Calculated properties

Task: estimate the B2GP-PLYP-D3(BJ)//ωB97X-D3(BJ) result for the gas-phase reaction e + GeF2Br2 → GeF2Br + Br⁺ + 2e (remark: not checked against measurements).
Answer: E_th (thermochemical, 0 K) 14.94 eV

Q: What does ωB97M-V//ωB97X-D3(BJ) give for the gas-phase ion-pair formation e⁻ + MoF5(NHtBu) → MoF4(NHtBu)⁺ + F⁻ + e⁻ (remark: not checked against measurements)?
A: The E_th (thermochemical, 0 K) is 8.57 eV.

Task: estimate the r2SCAN-D4//ωB97X-D3(BJ) result for the gas-phase dissociative electron attachment e⁻ + Mo(CO)5(PMe3) → Mo(CO)4(PMe3)⁻ + CO (remark: not checked against measurements).
Answer: E_th (thermochemical, 0 K) 0.27 eV

Task: estimate the B2GP-PLYP-D3(BJ)//ωB97X-D3(BJ) result for dissociative electron attachment to gas-phase RuBr(CO)3 yielding Ru(CO)3⁻ + Br (remark: not checked against measurements).
Answer: E_th (thermochemical, 0 K) 0.81 eV

Task: estimate the r2SCAN-D4//ωB97X-D3(BJ) result for the gas-phase ion-pair formation e⁻ + Me2NNH2 → (CH3)2NNH⁺ + H⁻ + e⁻ (parent molecule: 1,1-dimethylhydrazine) (remark: not checked against measurements).
Answer: E_th (thermochemical, 0 K) 9.12 eV

Q: What does PBE0-D3(BJ)//ωB97X-D3(BJ) give for the gas-phase dissociative electron attachment e⁻ + PtHMe3 → PtMe3 + H⁻ (remark: not checked against measurements)?
A: The E_th (thermochemical, 0 K) is 1.66 eV.

Task: estimate the B2GP-PLYP-D3(BJ)//ωB97X-D3(BJ) result for the gas-phase ion-pair formation e⁻ + GaCl2(OSiMe3) → GaCl(OSiMe3)⁺ (rearranged) + Cl⁻ + e⁻ (remark: not checked against measurements).
Answer: E_th (thermochemical, 0 K) 6.71 eV

Q: What does B2GP-PLYP-D3(BJ)//ωB97X-D3(BJ) give for the gas-phase ionizing electron–SnH2Cl collision yielding H + SnHCl⁺ + 2e with the ion in a rearranged structure (remark: not checked against measurements)?
A: The E_th (thermochemical, 0 K) is 9.94 eV.

Q: What does CCSD(T)//ωB97X-D3(BJ) give for F⁻ formation from gaseous CrF2 by electron-induced ion-pair dissociation, leaving CrF⁺ (remark: not checked against measurements)?
A: The E_th (thermochemical, 0 K) is 9.93 eV.

Q: What does B2GP-PLYP-D3(BJ)//ωB97X-D3(BJ) give for the gas-phase dissociative ionization e⁻ + AcOnBu → CH3CH2CH2CHOC(O)CH3 + H⁺ + 2 e⁻ (parent molecule: butyl acetate) (remark: this method's mean absolute error is over its lab check's limit)?
A: The E_th (thermochemical, 0 K) is 17.64 eV.

Q: What does r2SCAN-D4//ωB97X-D3(BJ) give for the gas-phase dissociative ionization e⁻ + ZnMe(OH) → ZnMe + OH⁺ + 2 e⁻ (remark: not checked against measurements)?
A: The E_th (thermochemical, 0 K) is 17.26 eV.

Q: What does ωB97M-V//ωB97X-D3(BJ) give for the gas-phase reaction e + Ga(NCO)2 → NCO⁺ + Ga(NCO) + 2e (remark: not checked against measurements)?
A: The E_th (thermochemical, 0 K) is 13.61 eV.

Q: What does PBE0-D3(BJ)//ωB97X-D3(BJ) give for the gas-phase dissociative ionization e⁻ + SiMe(OMe)3 → SiMe(OMe)2 + OCH3⁺ (rearranged) + 2 e⁻ (remark: not checked against measurements)?
A: The E_th (thermochemical, 0 K) is 12.30 eV.

Q: What does PBE0-D3(BJ)//ωB97X-D3(BJ) give for the gas-phase electron-impact dissociative ionization e + TaH2F2 → TaHF2⁺ + H + 2e (remark: not checked against measurements)?
A: The E_th (thermochemical, 0 K) is 11.09 eV.

Task: estimate the B2GP-PLYP-D3(BJ)//ωB97X-D3(BJ) result for the gas-phase dissociative electron attachment e⁻ + Nb(NtBu)(OH)3 → Nb(OH)3⁻ + NtBu (remark: not checked against measurements; spin-contaminated).
Answer: E_th (thermochemical, 0 K) 5.75 eV

Task: estimate the r2SCAN-D4//ωB97X-D3(BJ) result for dissociative electron attachment to gas-phase SnFCl2 yielding SnCl2⁻ + F (remark: not checked against measurements).
Answer: E_th (thermochemical, 0 K) 1.40 eV